{"formula": "AlN(10-10) surface with one terminal Al-F bond per top-layer Al and one terminal N-H bond per top-layer N", "case": "etch step *AlF + HCl(g) → *AlF-Cl + H (on 1 N) (HCl splitting its H-Cl bond), simulation cell of 0.93 nm²", "xc": "r2SCAN+rVV10", "remark": "not checked against measurements", "energy of adsorption before reaction (negative = favourable) [eV]": -0.45, "reaction energy from separated reactants to product [eV]": 0.51}
{"formula": "amorphous indium gallium zinc oxide with an atomic ratio of In:Ga:Zn = 1:3:2", "case": "O atom (bonded to 2 Ga and 1 Zn; 3.89 Å from the defect) at an O vacancy (charge 0; the missing O was bonded to 3 Ga; nearest metals Ga at 1.4 Å, Ga at 1.7 Å, Ga at 2.1 Å, Ga at 3.5 Å and Ga at 3.5 Å)", "xc": "HSE06 on r2SCAN geometries", "remark": "such values missed their lab check; a learned potential made the glass; the sign means little, as η is near 1", "¹⁷O quadrupolar coupling constant C_Q [MHz]": -5.07}
{"formula": "InGaZnO4 in the amorphous state", "case": "12 non-hydroxyl O atoms (those within 4 Å of the defect) at interstitial H (charge +1; as a hydroxyl; nearest metals Ga at 2.4 Å, Zn at 2.4 Å, Zn at 2.5 Å, Zn at 2.8 Å and Ga at 2.9 Å)", "xc": "r2SCAN meta-GGA", "remark": "not checked against measurements; a learned potential made the glass; without the cell's charged background, about 0.2 eV higher per unit of positive charge", "average initial-state O 1s BE shift vs. the same atoms in the defect-free cell [eV]": 0.03}
{"formula": "threefold-coordinated Si atom bonded to two N and one O, close to the Si4O5N2/Si(001) interface", "case": "1.9 Å into the amorphous Si4O5N2 from interface 1, total charge 0, reaction: Si-H + H2O → Si-OH + H2", "xc": "HISS", "remark": "one path at one site in one model; not checked against measurements", "forward reaction barrier [eV]": 2.04, "backward barrier [eV]": 2.62, "ΔE_rxn [eV]": -0.58}
{"formula": "single O2 molecule in an interstitial position in amorphous 1:1 In-Zn oxide", "case": "at a site beside a void where it rests at charge 0 as a triplet O2 molecule, with O bonded to In at 2.60 Å, and O bonded to Zn at 2.29 Å, Zn at 2.40 Å", "xc": "r2SCAN meta-GGA", "remark": "a learned potential made the glass; not checked against measurements, and a related check on crystals missed; one site in one model; includes a lasting rearrangement of the glass; in a larger cell the conduction band may take its electrons", "effective U of the defect [eV]": 0.56}
{"formula": "HfZrO4", "sg": "Pc", "case": "nitrogen at the oxygen position, chemically ordered alloy, most stable configuration at every charge state", "xc": "r2SCAN meta-GGA", "remark": "not checked against measurements", "V_rel (q = -1, EF = VBM) [Å³]": 2.7, "Ω_rel for q = -1 with EF at the conduction-band minimum [Å³]": 0.6, "strain derivative of the defect formation energy, dE_f/dε, for biaxial tension in the (001) plane, q = -1, EF at the VBM [meV/%]": -28, "linear coefficient of E_f(ε) for uniaxial stress in the [100] direction, ε > 0 in tension, charge state -1, εF at the VBM [meV/%]": 18}
{"formula": "pristine ruthenium (0001) substrate", "case": "C atom (bonded to N and 2 C) of intact adsorbed aniline, areal coverage of 0.99 per square nanometer", "xc": "r2SCAN ΔSCF on r2SCAN+rVV10 geometries", "remark": "its lab check passed, but had no case like this", "C 1s binding energy (referenced to the Fermi level, calibrated to one measured line) [eV]": 285.91}
{"formula": "pseudomorphic In0.5Al0.5As on In0.5Ga0.5As(001)", "case": "As atom (bonded to 2 Ga at 2.49 Å and 2 In at 2.62 Å; 9.5 Å into the In0.5Ga0.5As from the interface) in a stack", "xc": "HSE06 ΔSCF", "remark": "atoms' shifts narrowly missed their lab check; one small model of the interface; the alloy is an ordered stand-in", "arsenic 3d binding energy minus its average over the interior of the In0.5Ga0.5As [eV]": 0.00}
{"formula": "α-cristobalite SiO2(101) with 4.9 single silanols per nm²", "case": "N atom (in a molecule with no bond to the surface; bonded to 2 H and C; accepting an H bond from O, donating an H bond to O) of intact adsorbed BuNH2, coverage 0.61 per nm²", "xc": "PBEsol ΔSCF on r2SCAN+rVV10 geometries", "remark": "its lab check passed, but had no case like this", "N 1s binding energy (referenced to the vacuum level of the adsorbate-free surface, calibrated to one measured line) [eV]": 405.35}
{"formula": "N-covered Ni(100) at a coverage of 1.0 N atoms/nm², starting from the clean surface", "case": "surface area of 0.96 nm² per cell", "xc": "rev-vdW-DF2//r2SCAN+rVV10", "remark": "its electronic state is in doubt; r2SCAN+rVV10 missed its lab check on level shifts", "φ [eV]": 5.26, "change in work function from the unmodified surface [eV]": 0.06}
{"formula": "wurtzite ZnO, 180° domain wall, (31-40) wall plane", "case": "IDB* with kinks 3.5 u.c. apart, migration step = shift of the existing kinks, +2% biaxial strain ⊥ c", "xc": "HSE06 on r2SCAN+rVV10 geometries", "remark": "not checked against measurements", "domain wall energy per unit area [mJ/m²]": 141.9, "activation energy per unit area for moving the entire domain wall one step [mJ/m²]": 48.7}
{"formula": "RhPb2", "sg": "I4/mcm", "case": "DFT-r2SCAN optimised crystal structure", "xc": "r2SCAN + Boltzmann transport with a constant relaxation time", "remark": "this method missed its lab check on Hall coefficients for a constant mean free path; the mean Hall coefficient's sign depends on the scattering that is assumed", "ordinary Hall effect (OHE) coefficient in a weak a-axis magnetic field at 295 K (negative for electrons) [×10⁻¹⁰ m³/C]": 3.03, "low-field ordinary Hall coefficient RH at 295 K for B ∥ c [×10⁻¹⁰ m³/C]": -1.23, "ordinary Hall coefficient R0 in the weak-field limit at 295 K, averaged over directions (negative for electron-like carriers) [×10⁻¹⁰ m³/C]": 1.61}
{"formula": "interstitially incorporated Mg in amorphous Si3N4", "case": "charge state 0, averaged over the lowest-energy site in each cell", "xc": "r2SCAN meta-GGA", "remark": "not checked against measurements; a learned potential made the glass; the guest binds to a flaw of the glass in some cells", "heat of solution relative to bulk Mg [eV]": -1.16, "formation energy with μ_Mg set to the energy of an isolated Mg atom [eV]": -2.87}
{"formula": "OH/H-terminated Si(100)-(2×1) (one of each per dimer, all OH on the same side of the dimer row)", "case": "(dimethylamino)trimethylsilane adsorbed, lateral cell area 1.18 nm², under 10 Pa of gas", "xc": "transition-state theory on HSE06-D3(BJ)//r2SCAN+rVV10", "remark": "not checked against measurements", "common logarithm of the fraction of sites occupied by the intact molecule at equilibrium at 250 °C, disregarding reactions": -6.3}
{"formula": "TaAs", "sg": "I41md", "case": "free-standing 0.43 nm diameter [110] nanowire, 4 atoms per repeat, as Ta2As2", "xc": "RPBE on rescaled r2SCAN geometries", "remark": "not checked against measurements", "per-atom excess energy E_exc vs. bulk (0 K) [eV per atom]": 1.500, "excess energy per unit nominal surface area at 0 K [J m⁻²]": 1.45}
{"formula": "M-phase (P21/c) HfO2 (001) film with 5 layers of metal ions and vacuum on both sides", "case": "clean surface", "xc": "one-shot HSE06 on r2SCAN+rVV10 orbitals and geometries", "remark": "not checked against measurements; the k-mesh can miss a band edge", "average ionization potential of the two surfaces [eV]": 8.16, "electron affinity averaged over both surfaces [eV]": 2.77, "calculated E_gap (counting any surface states) [eV]": 5.39}
{"formula": "beta-Si3N4", "sg": "P6_3/m", "case": "pair made of a silicon-on-nitrogen antisite and the nitrogen vacancy, charge +2, on the N site with 3 Si at 1.73 to 1.74 Å and the N site with 3 Si at 1.73 Å, atom: N with 4 Si at 1.86 to 1.92 Å, 1.9 Å from the defect", "xc": "r2SCAN meta-GGA", "remark": "leaves out electrons in basins with no nucleus", "net Bader charge on N in the ground state [e]": -2.30, "defect-induced change in the Bader charge on nitrogen [e]": 0.01}
{"formula": "[Ni(OH)(H2O)5]⁺(aq)", "case": "oct., spin mult. 3", "xc": "B3LYP-D4/C-PCM with no outer waters", "highest normal-mode frequency (harmonic) [cm⁻¹]": 3829}
{"formula": "gas-phase ligand exchange RuCp2 + AlCl3 → RuCpCl + AlCpCl2", "xc": "transition-state theory with Eckart tunneling on r2SCAN-D4//ωB97X-D3(BJ)", "remark": "not checked against measurements; in ωB97M-V at 300 °C it's limited by the products' separation, so only an upper bound", "log10 of the high-pressure-limit rate constant (cm³ molecule⁻¹ s⁻¹) at 100 °C": -38.9, "log10 of the high-pressure-limit rate constant (cm³ molecule⁻¹ s⁻¹) at 200 °C": -31.9, "log10 of the high-pressure-limit rate constant (cm³ molecule⁻¹ s⁻¹) at 300 °C": -27.3, "log10 of the high-pressure-limit rate constant (cm³ molecule⁻¹ s⁻¹) at 400 °C": -24.1}
{"formula": "SiH3SiH* → SiH3* + SiH* on Si-terminated Mo3Si(110)", "xc": "optB88-vdW//rev-vdW-DF2", "remark": "not checked against measurements; an adsorbate has partly split", "ΔE_rxn (species adsorbed separately) [eV]": -0.04}
{"formula": "the reaction CHNC* → CH* + CN* on Si-terminated IrSi(011) (axes b < a < c)", "xc": "rev-vdW-DF2", "remark": "this method missed its lab check", "intrinsic activation energy of the surface step, from the adsorbed reactant [eV]": 1.02}
{"formula": "dissociation of adsorbed MoOI into adsorbed MoI and O on Mo(321)", "xc": "rev-vdW-DF2", "remark": "this method missed its lab check", "intrinsic activation energy of the surface step, from the adsorbed reactant [eV]": 0.65}
{"formula": "a-Al2O3 with 7.2 F/nm²", "case": "(dimethylamino)trimethylsilane adsorbed, A = 1.11 nm² per cell", "xc": "rev-vdW-DF2//r2SCAN+rVV10", "remark": "not checked against measurements; one patch of a glass that a learned potential made; the slab has a lower form", "molecular adsorption energy, E(surface + molecule) − E(surface) − E(molecule) [eV]": -1.76}
{"formula": "zinc-blende GaAs", "sg": "F-43m", "case": "Si migration by the vacancy mechanism, path: the lowest for long-range travel, on Ga's site, paired with a vacancy of Ga, charge -2", "xc": "r2SCAN meta-GGA", "migration barrier [eV]": 2.45}
{"formula": "gaseous MoCpF", "case": "name: (cyclopentadienyl)fluoromolybdenum", "xc": "B2GP-PLYP-D3(BJ)//ωB97X-D3(BJ)", "remark": "not checked against measurements; spin-contaminated", "AEA [eV]": 0.61, "anion vertical detachment energy [eV]": 0.61}
{"formula": "one added water molecule (whole or as two hydroxyls) in amorphous In2O3", "case": "mean over sites beside voids, Fermi level at the conduction band minimum, against water vapour", "xc": "HISS", "remark": "a learned potential made the glass; not checked against measurements, and a related check on crystals missed; without dispersion", "formation energy (charge 0, as two hydroxyls) [eV]": -1.29, "formation energy (charge 0, as a whole molecule) [eV]": -0.64}
{"formula": "subsurface O interstitial in Cu(110)", "case": "O coverage of 1.8 atoms/nm², most favorable site at most 2.15 Å beneath the surface", "xc": "RPBE on rescaled rev-vdW-DF2 geometries", "remark": "the same calculation in rev-vdW-DF2 missed its lab check on pure metals", "E_abs (O reference: H2O(g) − H2(g), exothermic if < 0) [eV]": 2.53, "energy relative to adsorbed O [eV]": 1.53}
{"formula": "gaseous [MoCl4]2", "xc": "ωB97M-V//PBE0-D3(BJ)", "remark": "a ground state's spin is unsure", "energy of the broken-symmetry singlet relative to the quintet [kJ/mol]": 1.6}
{"formula": "CuAl2", "sg": "I4/mcm", "case": "unsupported (110) film with a thickness of 0.57 nm, made, 5 atomic planes thick, aluminum outermost on each side, initially 1.35 Å from the aluminum plane beneath", "xc": "r2SCAN meta-GGA", "remark": "not checked against measurements", "excess energy with respect to bulk at 0 K with metallic aluminum as the reference for surplus atoms [eV per atom]": 0.353, "nominal-area surface energy γ (0 K, excess atoms at the chemical potential of bulk Al metal) [J m⁻²]": 1.11}
{"formula": "gas-phase ion-pair formation e⁻ + Co(MeCp)H → CoH⁺ + MeCp⁻ + e⁻", "xc": "PBE0-D3(BJ)//ωB97X-D3(BJ)", "remark": "not checked against measurements", "minimum energy thermochemically required for the reaction at 0 K [eV]": 9.58}
{"formula": "a single Cl adatom on Ir(111)", "xc": "r2SCAN+rVV10", "remark": "this method missed its lab check on barriers", "activation energy for adatom hopping along the easiest direction [eV]": 0.152}
{"formula": "Al–Me-amd bond scission in Al(Me-amd)I2* to AlI2* + Me-amd* on the Al/Ir-terminated IrAl(110) slab", "case": "Me-amd: N,N'-dimethylacetamidinate", "xc": "r2SCAN+rVV10//rev-vdW-DF2", "remark": "the same calculation in rev-vdW-DF2 missed its lab check", "apparent activation energy relative to the gas-phase reactant [eV]": -2.57}